Within scalar-relativistic MP2, the Si–Ga pair (neutral atoms, isolated) (lowest potential curve found, separated-atom asymptote set to zero) (remark: not checked against measurements) is found to have a potential energy of interaction with the atoms 1.2 Å apart of 28.01 eV, a potential energy of interaction with the atoms 1.3 Å apart of 18.50 eV, a potential energy of interaction with the atoms 1.4 Å apart of 11.77 eV, a potential energy of interaction with the atoms 1.5 Å apart of 7.121 eV, a potential energy of interaction with the atoms 1.6 Å apart of 3.909 eV and a potential energy of interaction with the atoms 1.8 Å apart of 0.294 eV.
the Rh–Os pair (neutral atoms, isolated) (lowest potential curve found, separated-atom asymptote set to zero) was studied in scalar-relativistic r2SCAN (remark: not checked against measurements; lacks spin-orbit coupling, which matters here), where its potential energy of interaction with the atoms 1.8 Å apart equals 0.028 eV, its potential energy of interaction with the atoms 2 Å apart equals -2.974 eV and its potential energy of interaction with the atoms 2.2 Å apart equals -3.569 eV.
the Cu–Rb pair (neutral atoms, isolated) (lowest potential curve found, separated-atom asymptote set to zero) was studied in scalar-relativistic r2SCAN (remark: not checked against measurements), where its potential energy of interaction with the atoms 0.6 Å apart equals 967.3 eV, its potential energy of interaction with the atoms 0.7 Å apart equals 547.9 eV, its potential energy of interaction with the atoms 0.8 Å apart equals 308.5 eV, its potential energy of interaction with the atoms 0.9 Å apart equals 181.9 eV, its potential energy of interaction with the atoms 1 Å apart equals 111.7 eV and its potential energy of interaction with the atoms 1.1 Å apart equals 70.42 eV.
Within scalar-relativistic LDA, an isolated pair of neutral Ge and Cs atoms (lowest electronic state found, relative to the separate atoms) (remark: not checked against measurements) is found to have a potential energy of interaction with the atoms 0.3 Å apart of 10299.7 eV, a potential energy of interaction with the atoms 0.35 Å apart of 6977.7 eV, a potential energy of interaction with the atoms 0.4 Å apart of 4869.3 eV, a potential energy of interaction with the atoms 0.45 Å apart of 3421.5 eV, a potential energy of interaction with the atoms 0.5 Å apart of 2477.5 eV and a potential energy of interaction with the atoms 0.6 Å apart of 1400.7 eV.
Within scalar-relativistic CCSD(T), the Br–Sn pair (neutral atoms, isolated) (lowest potential curve found, separated-atom asymptote set to zero) (remark: not checked against measurements) is found to have a potential energy of interaction with the atoms 0.9 Å apart of 327.6 eV, a potential energy of interaction with the atoms 1 Å apart of 205.3 eV, a potential energy of interaction with the atoms 1.1 Å apart of 132.5 eV, a potential energy of interaction with the atoms 1.2 Å apart of 87.38 eV, a potential energy of interaction with the atoms 1.3 Å apart of 58.18 eV and a potential energy of interaction with the atoms 1.4 Å apart of 38.56 eV.
the Br–Ta pair (neutral atoms, isolated) (lowest potential curve found, separated-atom asymptote set to zero) was studied in scalar-relativistic Hartree-Fock (remark: not checked against measurements; lacks spin-orbit coupling, which matters here), where its potential energy of interaction with the atoms 1.1 Å apart equals 137.1 eV, its potential energy of interaction with the atoms 1.2 Å apart equals 90.63 eV, its potential energy of interaction with the atoms 1.3 Å apart equals 59.99 eV, its potential energy of interaction with the atoms 1.4 Å apart equals 39.25 eV, its potential energy of interaction with the atoms 1.5 Å apart equals 25.38 eV and its potential energy of interaction with the atoms 1.6 Å apart equals 15.96 eV.
Within scalar-relativistic CCSD(T), the Y–Pb pair (neutral atoms, isolated) (lowest potential curve found, separated-atom asymptote set to zero) (remark: not checked against measurements) is found to have a potential energy of interaction with the atoms 1 Å apart of 289.1 eV.
the Sc–La pair (neutral atoms, isolated) (lowest potential curve found, separated-atom asymptote set to zero) was studied in scalar-relativistic CCSD(T) (remark: not checked against measurements), where its potential energy of interaction with the atoms 2 Å apart equals 1.667 eV, its potential energy of interaction with the atoms 2.2 Å apart equals -0.224 eV and its potential energy of interaction with the atoms 2.4 Å apart equals -0.707 eV.
Within scalar-relativistic LDA, the Ni–Kr pair (neutral atoms, isolated) (lowest potential curve found, separated-atom asymptote set to zero) (remark: not checked against measurements) is found to have a potential energy of interaction with the atoms 1.2 Å apart of 38.18 eV, a potential energy of interaction with the atoms 1.3 Å apart of 23.30 eV, a potential energy of interaction with the atoms 1.4 Å apart of 13.86 eV, a potential energy of interaction with the atoms 1.5 Å apart of 7.901 eV, a potential energy of interaction with the atoms 1.6 Å apart of 4.192 eV and a potential energy of interaction with the atoms 1.8 Å apart of 0.651 eV.
the Te–La pair (neutral atoms, isolated) (lowest potential curve found, separated-atom asymptote set to zero) was studied in scalar-relativistic LDA (remark: not checked against measurements), where its potential energy of interaction with the atoms 0.8 Å apart equals 773.5 eV, its potential energy of interaction with the atoms 0.9 Å apart equals 494.3 eV, its potential energy of interaction with the atoms 1 Å apart equals 321.4 eV, its potential energy of interaction with the atoms 1.1 Å apart equals 216.0 eV, its potential energy of interaction with the atoms 1.2 Å apart equals 148.8 eV and its potential energy of interaction with the atoms 1.3 Å apart equals 103.6 eV.
Within scalar-relativistic PBE0, the V–W pair (neutral atoms, isolated) (lowest potential curve found, separated-atom asymptote set to zero) (remark: not checked against measurements) is found to have a potential energy of interaction with the atoms 0.7 Å apart of 650.0 eV, a potential energy of interaction with the atoms 0.8 Å apart of 365.7 eV and a potential energy of interaction with the atoms 0.9 Å apart of 209.2 eV.
the Mo–Lu pair (neutral atoms, isolated) (lowest potential curve found, separated-atom asymptote set to zero) was studied in scalar-relativistic LDA (remark: not checked against measurements), where its potential energy of interaction with the atoms 0.8 Å apart equals 579.2 eV, its potential energy of interaction with the atoms 0.9 Å apart equals 342.5 eV, its potential energy of interaction with the atoms 1 Å apart equals 204.1 eV, its potential energy of interaction with the atoms 1.1 Å apart equals 122.9 eV, its potential energy of interaction with the atoms 1.2 Å apart equals 74.38 eV and its potential energy of interaction with the atoms 1.3 Å apart equals 44.76 eV.
the Sb–Lu pair (neutral atoms, isolated) (lowest potential curve found, separated-atom asymptote set to zero) was studied in scalar-relativistic ωB97M-V (remark: not checked against measurements), where its potential energy of interaction with the atoms 1.5 Å apart equals 35.41 eV, its potential energy of interaction with the atoms 1.6 Å apart equals 23.43 eV, its potential energy of interaction with the atoms 1.8 Å apart equals 9.718 eV, its potential energy of interaction with the atoms 2 Å apart equals 3.002 eV, its potential energy of interaction with the atoms 2.2 Å apart equals -0.225 eV and its potential energy of interaction with the atoms 2.4 Å apart equals -1.530 eV.
the Cr–Ru pair (neutral atoms, isolated) (lowest potential curve found, separated-atom asymptote set to zero) was studied in scalar-relativistic LDA (remark: not checked against measurements), where its potential energy of interaction with the atoms 0.6 Å apart equals 963.6 eV, its potential energy of interaction with the atoms 0.7 Å apart equals 523.9 eV, its potential energy of interaction with the atoms 0.8 Å apart equals 289.8 eV, its potential energy of interaction with the atoms 0.9 Å apart equals 165.2 eV, its potential energy of interaction with the atoms 1 Å apart equals 95.24 eV and its potential energy of interaction with the atoms 1.1 Å apart equals 53.92 eV.
Within scalar-relativistic Hartree-Fock, the Ca–As pair (neutral atoms, isolated) (lowest potential curve found, separated-atom asymptote set to zero) (remark: not checked against measurements) is found to have a potential energy of interaction with the atoms 0.2 Å apart of 12020.6 eV, a potential energy of interaction with the atoms 0.25 Å apart of 7327.4 eV, a potential energy of interaction with the atoms 0.3 Å apart of 4755.5 eV, a potential energy of interaction with the atoms 0.35 Å apart of 3267.0 eV, a potential energy of interaction with the atoms 0.4 Å apart of 2350.3 eV and a potential energy of interaction with the atoms 0.45 Å apart of 1699.6 eV.
the Ca–Rb pair (neutral atoms, isolated) (lowest potential curve found, separated-atom asymptote set to zero) was studied in scalar-relativistic ωB97M-V (remark: not checked against measurements), where its potential energy of interaction with the atoms 1.2 Å apart equals 70.68 eV, its potential energy of interaction with the atoms 1.3 Å apart equals 50.35 eV, its potential energy of interaction with the atoms 1.4 Å apart equals 36.42 eV, its potential energy of interaction with the atoms 1.5 Å apart equals 26.52 eV, its potential energy of interaction with the atoms 1.6 Å apart equals 19.49 eV and its potential energy of interaction with the atoms 1.8 Å apart equals 10.91 eV.
Within scalar-relativistic r2SCAN, an isolated pair of neutral Ca and Cd atoms (lowest electronic state found, relative to the separate atoms) (remark: not checked against measurements) is found to have a potential energy of interaction with the atoms 2 Å apart of 4.540 eV, a potential energy of interaction with the atoms 2.2 Å apart of 2.521 eV, a potential energy of interaction with the atoms 2.4 Å apart of 1.425 eV, a potential energy of interaction with the atoms 2.6 Å apart of 0.826 eV, a potential energy of interaction with the atoms 2.8 Å apart of 0.347 eV and a potential energy of interaction with the atoms 3 Å apart of 0.077 eV.
the Li–Zn pair (neutral atoms, isolated) (lowest potential curve found, separated-atom asymptote set to zero) was studied in scalar-relativistic ωB97M-V (remark: not checked against measurements), where its potential energy of interaction with the atoms 1.3 Å apart equals 7.086 eV, its potential energy of interaction with the atoms 1.4 Å apart equals 5.233 eV, its potential energy of interaction with the atoms 1.5 Å apart equals 3.876 eV, its potential energy of interaction with the atoms 1.6 Å apart equals 2.876 eV, its potential energy of interaction with the atoms 1.8 Å apart equals 1.611 eV and its potential energy of interaction with the atoms 2 Å apart equals 0.782 eV.
the Rb–Mo pair (neutral atoms, isolated) (lowest potential curve found, separated-atom asymptote set to zero) was studied in scalar-relativistic PBE0 (remark: not checked against measurements), where its potential energy of interaction with the atoms 0.3 Å apart equals 9615.6 eV, its potential energy of interaction with the atoms 0.4 Å apart equals 4530.1 eV, its potential energy of interaction with the atoms 0.45 Å apart equals 3277.2 eV, its potential energy of interaction with the atoms 0.5 Å apart equals 2338.2 eV, its potential energy of interaction with the atoms 0.6 Å apart equals 1277.4 eV and its potential energy of interaction with the atoms 0.7 Å apart equals 763.9 eV.
an isolated pair of neutral Sr and W atoms (lowest electronic state found, relative to the separate atoms) was studied in scalar-relativistic MP2 (remark: not checked against measurements; lacks spin-orbit coupling, which matters here), where its potential energy of interaction with the atoms 1.1 Å apart equals 142.6 eV, its potential energy of interaction with the atoms 1.2 Å apart equals 91.58 eV, its potential energy of interaction with the atoms 1.3 Å apart equals 59.51 eV, its potential energy of interaction with the atoms 1.4 Å apart equals 38.66 eV, its potential energy of interaction with the atoms 1.5 Å apart equals 24.57 eV and its potential energy of interaction with the atoms 1.6 Å apart equals 15.41 eV.
Within scalar-relativistic PBE0, an isolated neutral Si–Si atom pair (lowest potential curve found, separated-atom asymptote set to zero) (remark: not checked against measurements) is found to have a potential energy of interaction with the atoms 0.4 Å apart of 955.9 eV, a potential energy of interaction with the atoms 0.45 Å apart of 741.0 eV, a potential energy of interaction with the atoms 0.5 Å apart of 551.3 eV, a potential energy of interaction with the atoms 0.6 Å apart of 309.8 eV, a potential energy of interaction with the atoms 0.7 Å apart of 184.3 eV and a potential energy of interaction with the atoms 0.8 Å apart of 115.8 eV.
Within scalar-relativistic PBE0, the Sc–Hg pair (neutral atoms, isolated) (lowest potential curve found, separated-atom asymptote set to zero) (remark: not checked against measurements) is found to have a potential energy of interaction with the atoms 0.3 Å apart of 9492.2 eV, a potential energy of interaction with the atoms 0.35 Å apart of 6370.6 eV, a potential energy of interaction with the atoms 0.4 Å apart of 4381.6 eV, a potential energy of interaction with the atoms 0.45 Å apart of 3093.7 eV, a potential energy of interaction with the atoms 0.5 Å apart of 2248.4 eV and a potential energy of interaction with the atoms 0.6 Å apart of 1263.6 eV.
Within scalar-relativistic ωB97M-V, the Cu–Lu pair (neutral atoms, isolated) (lowest potential curve found, separated-atom asymptote set to zero) (remark: not checked against measurements) is found to have a potential energy of interaction with the atoms 0.35 Å apart of 7358.9 eV, a potential energy of interaction with the atoms 0.4 Å apart of 4941.9 eV, a potential energy of interaction with the atoms 0.45 Å apart of 3432.1 eV, a potential energy of interaction with the atoms 0.5 Å apart of 2452.1 eV, a potential energy of interaction with the atoms 0.6 Å apart of 1313.9 eV and a potential energy of interaction with the atoms 0.7 Å apart of 712.9 eV.
Within scalar-relativistic Hartree-Fock, an isolated pair of neutral As and In atoms (lowest electronic state found, relative to the separate atoms) (remark: not checked against measurements) is found to have a potential energy of interaction with the atoms 2.2 Å apart of 0.660 eV and a potential energy of interaction with the atoms 2.4 Å apart of -0.193 eV.
Within scalar-relativistic MP2, an isolated pair of neutral Sr and Tl atoms (lowest electronic state found, relative to the separate atoms) (remark: not checked against measurements; lacks spin-orbit coupling, which matters here) is found to have a potential energy of interaction with the atoms 3 Å apart of 0.085 eV.
Within scalar-relativistic MP2, the Ne–Fe pair (neutral atoms, isolated) (lowest potential curve found, separated-atom asymptote set to zero) (remark: not checked against measurements) is found to have a potential energy of interaction with the atoms 1 Å apart of 44.06 eV, a potential energy of interaction with the atoms 1.1 Å apart of 27.95 eV, a potential energy of interaction with the atoms 1.2 Å apart of 17.92 eV, a potential energy of interaction with the atoms 1.3 Å apart of 11.53 eV, a potential energy of interaction with the atoms 1.4 Å apart of 7.370 eV and a potential energy of interaction with the atoms 1.5 Å apart of 4.841 eV.
the Tc–Os pair (neutral atoms, isolated) (lowest potential curve found, separated-atom asymptote set to zero) was studied in scalar-relativistic Hartree-Fock (remark: not checked against measurements; lacks spin-orbit coupling, which matters here), where its potential energy of interaction with the atoms 1.8 Å apart equals 6.404 eV and its potential energy of interaction with the atoms 2 Å apart equals 3.352 eV.
Within scalar-relativistic r2SCAN, the S–Kr pair (neutral atoms, isolated) (lowest potential curve found, separated-atom asymptote set to zero) (remark: not checked against measurements) is found to have a potential energy of interaction with the atoms 3 Å apart of 0.071 eV and a potential energy of interaction with the atoms 3.25 Å apart of 0.007 eV.
Within scalar-relativistic LDA, the Na–Pt pair (neutral atoms, isolated) (lowest potential curve found, separated-atom asymptote set to zero) (remark: not checked against measurements; lacks spin-orbit coupling, which matters here) is found to have a potential energy of interaction with the atoms 1.5 Å apart of 8.076 eV, a potential energy of interaction with the atoms 1.6 Å apart of 4.427 eV, a potential energy of interaction with the atoms 1.8 Å apart of 0.564 eV, a potential energy of interaction with the atoms 2 Å apart of -1.366 eV and a potential energy of interaction with the atoms 2.2 Å apart of -2.441 eV.
Within scalar-relativistic CCSD(T), the Mn–Pt pair (neutral atoms, isolated) (lowest potential curve found, separated-atom asymptote set to zero) (remark: not checked against measurements; lacks spin-orbit coupling, which matters here) is found to have a potential energy of interaction with the atoms 1 Å apart of 147.8 eV, a potential energy of interaction with the atoms 1.1 Å apart of 90.69 eV, a potential energy of interaction with the atoms 1.2 Å apart of 55.70 eV, a potential energy of interaction with the atoms 1.3 Å apart of 34.38 eV, a potential energy of interaction with the atoms 1.4 Å apart of 21.45 eV and a potential energy of interaction with the atoms 1.5 Å apart of 12.78 eV.
Within scalar-relativistic r2SCAN, the Ge–La pair (neutral atoms, isolated) (lowest potential curve found, separated-atom asymptote set to zero) (remark: not checked against measurements) is found to have a potential energy of interaction with the atoms 0.7 Å apart of 841.6 eV, a potential energy of interaction with the atoms 0.8 Å apart of 506.0 eV and a potential energy of interaction with the atoms 0.9 Å apart of 311.2 eV.
Within scalar-relativistic CCSD(T), the Ru–Te pair (neutral atoms, isolated) (lowest potential curve found, separated-atom asymptote set to zero) (remark: not checked against measurements) is found to have a potential energy of interaction with the atoms 1.6 Å apart of 16.83 eV, a potential energy of interaction with the atoms 1.8 Å apart of 4.652 eV, a potential energy of interaction with the atoms 2 Å apart of -0.391 eV and a potential energy of interaction with the atoms 2.2 Å apart of -2.458 eV.